Simulation summary

Compound  Theory  Result
Pd2Si(0001) (P-62m)/CeO2(111) (Fm-3m) interface  r²SCAN+rVV10  shortest distance across 1.70 Å; interface dipole 0.0186 eV
MoO2(100) (P21/c)/ZrSe3(001) (P21/m) interface, fit 2  r²SCAN+rVV10  shortest distance across 2.83 Å; interface dipole -0.725 eV
Cu(100) (Fm-3m)/PrN(100) (Fm-3m) interface  r²SCAN+rVV10  shortest distance across 2.03 Å; interface dipole 1.86 eV
ScPd3(111) (Pm-3m)/SrMg2As2(0001) (P-3m1) interface, fit 2  r²SCAN+rVV10  shortest distance across 2.43 Å; interface dipole 1.53 eV
Al(111) (Fm-3m)/BiCuS2(001) (Pnma) interface, fit 2  r²SCAN+rVV10  shortest distance across 2.38 Å; interface dipole -0.773 eV
NbGa3(112) (I4/mmm)/ZnS(110) (F-43m) interface, fit 2  r²SCAN+rVV10  shortest distance across 2.51 Å; interface dipole -0.394 eV
Im-3m Ta(110) on C2/m Al2O3(100), fit 2  r²SCAN+rVV10  shortest distance across 2.23 Å; interface dipole 1.70 eV
Pd3Te2(010) (Cmcm)/ScAl3C3(0001) (P63/mmc) interface  r²SCAN+rVV10  shortest distance across 2.17 Å; interface dipole 2.64 eV
LaMg2(110) (Fd-3m)/RbTbS2(10-14) (R-3m) interface  r²SCAN+rVV10  shortest distance across 2.45 Å; interface dipole 1.22 eV
Mo2N(001) (I41/amd)/MgO(100) (Fm-3m) interface  r²SCAN+rVV10  shortest distance across 2.10 Å; interface dipole 2.41 eV
TaAs2(100) (C2/m)/BaPdS2(110) (Cmcm) interface  r²SCAN+rVV10  shortest distance across 2.34 Å; interface dipole 2.09 eV
LuS(100) (Fm-3m)/YOF(0001) (R-3m) interface  r²SCAN+rVV10  shortest distance across 2.20 Å; interface dipole 0.736 eV
Nb2GaC(0001) (P63/mmc)/InSb(111)B (F-43m) interface, fit 3  r²SCAN+rVV10  shortest distance across 2.85 Å; interface dipole -0.0998 eV
Ti2GaN(0001) (P63/mmc)/MgSiAs2(110) (I-42d) interface, fit 2  r²SCAN+rVV10  shortest distance across 2.46 Å; interface dipole 0.780 eV
HfO2(001) (P42/nmc)/C(100) (Fd-3m) interface  r²SCAN+rVV10  shortest distance across 1.43 Å; interface dipole -1.02 eV
VH2(111) (Fm-3m)/Ca2Al2O5(110) (Ima2) interface, fit 2  r²SCAN+rVV10  shortest distance across 1.90 Å; interface dipole 1.14 eV
P63/mmc Er(0001) on C2/m Y2Si2O7(010)  r²SCAN+rVV10  shortest distance across 2.19 Å; interface dipole 2.05 eV
LaAlO3(01-12) (R-3c)/Cu2ZnSnS4(001) (I-4) interface, fit 3  r²SCAN+rVV10  shortest distance across 1.90 Å
Tl(10-10) (P63/mmc)/WSe2(0001) (P63/mmc) interface  r²SCAN+rVV10  shortest distance across 3.24 Å; interface dipole -0.414 eV
Ga(001) (Cmce)/SiGe(110) (F-43m) interface  r²SCAN+rVV10  shortest distance across 2.37 Å; interface dipole -0.805 eV
TaN(100) (Fm-3m)/LuNbO4(110) (C2/c) interface  r²SCAN+rVV10  shortest distance across 2.09 Å; interface dipole 0.822 eV
Ta2AlC(0001) (P63/mmc)/GaN(10-10) (P63mc) interface  r²SCAN+rVV10  shortest distance across 2.07 Å; interface dipole 0.723 eV
Zr3O(10-11) (R-3c)/HgF2(100) (Fm-3m) interface  r²SCAN+rVV10  shortest distance across 1.93 Å; interface dipole -3.71 eV
Pd(110) (Fm-3m)/GeSe(001) (Pnma) interface, fit 3  r²SCAN+rVV10  shortest distance across 2.40 Å; interface dipole 0.646 eV
P21/c MoO2(010) on Fm-3m HfO2(111), fit 2  r²SCAN+rVV10  shortest distance across 1.80 Å; interface dipole 1.51 eV
Ta5B6(111) (Cmmm)/SnS(100) (Pnma) interface  r²SCAN+rVV10  shortest distance across 1.89 Å; interface dipole 0.546 eV
P63/mmc Re(10-11) on P4/mmm Ca3BN3(110)  r²SCAN+rVV10  shortest distance across 1.92 Å; interface dipole 3.41 eV
P63/mmc NiSb(0001) on I41/amd ScVO4(101)  r²SCAN+rVV10  shortest distance across 1.87 Å; interface dipole 0.929 eV
P63/mmc Re(10-11) on Pnma Sr2Sn(100)  r²SCAN+rVV10  shortest distance across 2.75 Å; interface dipole 3.49 eV
Ag(111) (Fm-3m)/HoNiSb(110) (F-43m) interface, fit 2  r²SCAN+rVV10  shortest distance across 2.64 Å; interface dipole 0.768 eV
Cu(111) (Fm-3m)/AuI(001) (P42/ncm) interface  r²SCAN+rVV10  shortest distance across 2.86 Å; interface dipole 0.737 eV
NbIr3(110) (Pm-3m)/Si3N4(10-10) (P31c) interface  r²SCAN+rVV10  shortest distance across 2.13 Å; interface dipole -1.57 eV